Calculated properties

At the r²SCAN+SOC level, V2NbGa2 (P4/mbm) (-0.8% uniaxial strain along [110]) shows a density of electronic states g(E) within roughly 0.2 eV on either side of the Fermi level of 0.470 states/eV per atom.